First-principles data

Q: What does r2SCAN give for rhombohedral LuNaSb2O6 [R3] (on the lattice of NaLuBi2O6)?
A: The lowest optical phonon at the zone centre (negative if imaginary) is 98.51 cm⁻¹, the mean electronic relative permittivity is 4.468, the long-wavelength refractive index (mean over directions) is 2.114 and the birefringence (extraordinary less ordinary index) is 0.001.

Task: estimate the PBEsol result for orthorhombic ordered In0.5Ga0.5P0.5Sb0.5 [Pmm2] (+1% biaxial strain in the (100) plane).
Answer: lowest optical phonon at the zone centre (negative if imaginary) 52.80 cm⁻¹, mean lattice thermal conductivity at 300 K 15.07 W/(m K) and mean lattice thermal conductivity at 300 K with a single isotope of each element 15.28 W/(m K)

Q: What does PBEsol give for Ca3WO6 [P21/c] (+2.25% shear strain between [100] and [010])?
A: The lowest optical phonon at the zone centre (negative if imaginary) is 68.13 cm⁻¹, the mean electronic relative permittivity is 4.425 and the long-wavelength refractive index (mean over directions) is 2.104.

Q: What does r2SCAN give for rhombohedral LuNaPo2 [R-3m] (+2.4% uniaxial strain along [11-20], other dimensions held)?
A: The lowest optical phonon at the zone centre (negative if imaginary) is 66.68 cm⁻¹, the mean electronic relative permittivity is 7.632 and the long-wavelength refractive index (mean over directions) is 2.763.

Task: estimate the r2SCAN result for tetragonal Ag2PdY3 [P4/mmm].
Answer: lowest optical phonon at the zone centre (negative if imaginary) 57.45 cm⁻¹

Task: estimate the r2SCAN result for orthorhombic ZnRhMg [Amm2].
Answer: lowest optical phonon at the zone centre (negative if imaginary) 77.67 cm⁻¹

Q: What does PBEsol give for orthorhombic In2B4N3P3 [C222]?
A: The lowest optical phonon at the zone centre (negative if imaginary) is -85.90 cm⁻¹.

Task: estimate the PBEsol result for trigonal Al2GaP3 [P3m1] (+3% uniaxial strain along [0001]).
Answer: lowest optical phonon at the zone centre (negative if imaginary) 82.75 cm⁻¹, mean lattice thermal conductivity at 300 K 41.12 W/(m K), lattice thermal conductivity across the c axis at 300 K 47.08 W/(m K), lattice thermal conductivity along the c axis at 300 K 29.19 W/(m K) and mean lattice thermal conductivity at 300 K with a single isotope of each element 42.04 W/(m K)

Q: What does r2SCAN give for rhombohedral La2Ge2Se [R-3m] (at 6 GPa)?
A: The lowest optical phonon at the zone centre (negative if imaginary) is 104.1 cm⁻¹.

Q: What does SevenNet-0 (machine-learned potential) give for orthorhombic CaB2Se4 [Cccm]?
A: The lowest optical phonon at the zone centre (negative if imaginary) is 40.11 cm⁻¹.

Q: What does N12 give for tetragonal ZnFe2NiN [P4/mmm]?
A: The lowest optical phonon at the zone centre (negative if imaginary) is 147.3 cm⁻¹.

Task: estimate the PBEsol result for Al5Ge3 [P1].
Answer: lowest optical phonon at the zone centre (negative if imaginary) 53.15 cm⁻¹

Q: What does r2SCAN give for rhombohedral ordered Zn0.4Cd0.6S0.6Se0.4 [R3m]?
A: The lowest optical phonon at the zone centre (negative if imaginary) is 24.94 cm⁻¹.

Q: What does HSE06 give for YZr2N3 [P-3m1]?
A: The lowest optical phonon at the zone centre (negative if imaginary) is 144.4 cm⁻¹.

Q: What does CHGNet 0.3.0 (machine-learned potential) give for CoSb2-type iridium pernitride (-2.4% biaxial strain in the (010) plane) (remark: doubtful)?
A: The lowest optical phonon at the zone centre (negative if imaginary) is 81.44 cm⁻¹.

Task: estimate the PBEsol result for monoclinic Cd2SrRb2S4 [C2/m] (+1% biaxial strain in the (001) plane).
Answer: lowest optical phonon at the zone centre (negative if imaginary) 44.28 cm⁻¹, mean electronic relative permittivity 4.557 and long-wavelength refractive index (mean over directions) 2.135

Task: estimate the MACE-MPA-0+D3(BJ) (machine-learned potential) result for monoclinic InSbSeTe2 [C2/m] (+1% uniaxial strain along [010]).
Answer: lowest optical phonon at the zone centre (negative if imaginary) 36.85 cm⁻¹

Q: What does MACE-MPA-0 (machine-learned potential) give for A15 AuTa3 (-0.5% uniaxial strain along [001])?
A: The lowest optical phonon at the zone centre (negative if imaginary) is 52.93 cm⁻¹.

Q: What does r2SCAN give for AuCu2VSe4 [P-42m]?
A: The lowest optical phonon at the zone centre (negative if imaginary) is 44.69 cm⁻¹.

Task: estimate the r2SCAN result for rhombohedral Mn3CrHf2 [R-3m] (remark: doubtful).
Answer: lowest optical phonon at the zone centre (negative if imaginary) 138.9 cm⁻¹

Task: estimate the PET-OMat-S (machine-learned potential) result for cubic AlRhZrBa [F-43m].
Answer: lowest optical phonon at the zone centre (negative if imaginary) 85.54 cm⁻¹

Q: What does rVV10 give for TiPt2Se6 [P-3m1] (at 4 GPa)?
A: The lowest optical phonon at the zone centre (negative if imaginary) is 36.25 cm⁻¹.

Task: estimate the r2SCAN result for hexagonal beryllium oxide [P63/m].
Answer: lowest optical phonon at the zone centre (negative if imaginary) 244.8 cm⁻¹, mean lattice thermal conductivity at 300 K 74.65 W/(m K), lattice thermal conductivity across the c axis at 300 K 50.13 W/(m K), lattice thermal conductivity along the c axis at 300 K 123.7 W/(m K) and mean lattice thermal conductivity at 300 K with a single isotope of each element 74.83 W/(m K)
In the lab, BeO (P63mc) shows a thermal conductivity of 2.5 W/(cm K), or 250 W/(m K) (approximate). In the lab, BeO (bromellite, P63mc) shows a thermal conductivity of 370 W/(m K) (in the basal plane). In the lab, BeO (wurtzite, P63mc) shows a thermal conductivity of 250 W/(m K) (ceramic).

Q: What does r2SCAN give for tetragonal ordered Mg0.6Cd0.4O [I4/mmm]?
A: The lowest optical phonon at the zone centre (negative if imaginary) is 78.54 cm⁻¹, the mean lattice thermal conductivity at 300 K is 6.184 W/(m K), the lattice thermal conductivity across the c axis at 300 K is 7.095 W/(m K) and the mean lattice thermal conductivity at 300 K with a single isotope of each element is 6.252 W/(m K).

Q: What does r2SCAN give for trigonal TlLiGeF6 [P312]?
A: The lowest optical phonon at the zone centre (negative if imaginary) is 49.90 cm⁻¹, the mean electronic relative permittivity is 2.236, the long-wavelength refractive index (mean over directions) is 1.496 and the birefringence (extraordinary less ordinary index) is 0.034.

Task: estimate the PBEsol result for InGa3AsSb3 [P3m1].
Answer: lowest optical phonon at the zone centre (negative if imaginary) 29.18 cm⁻¹

Task: estimate the r2SCAN+rVV10 result for trigonal ordered VS0.5Te1.5 [P-3m1].
Answer: lowest optical phonon at the zone centre (negative if imaginary) 11.49 cm⁻¹

Task: estimate the r2SCAN result for ZrPdSn [F-43m].
Answer: lowest optical phonon at the zone centre (negative if imaginary) 173.3 cm⁻¹

Task: estimate the PET-OMAD-S (machine-learned potential) result for monoclinic BiIn2SbSe4 [P2/m] (-0.8% biaxial strain in the (001) plane).
Answer: lowest optical phonon at the zone centre (negative if imaginary) 43.64 cm⁻¹

Q: What does rVV10 give for trigonal Co4S3OCl4 [P3m1] (on the lattice of Ir4S3OCl4)?
A: The lowest optical phonon at the zone centre (negative if imaginary) is 142.6 cm⁻¹.

Task: estimate the PBEsol result for MgK2ZnF6 [Fm-3m].
Answer: lowest optical phonon at the zone centre (negative if imaginary) 63.69 cm⁻¹, mean electronic relative permittivity 2.240, long-wavelength refractive index (mean over directions) 1.497 and birefringence (extraordinary less ordinary index) 0.000

Task: estimate the PBEsol result for CuCdAlS3 [Cm].
Answer: lowest optical phonon at the zone centre (negative if imaginary) 58.77 cm⁻¹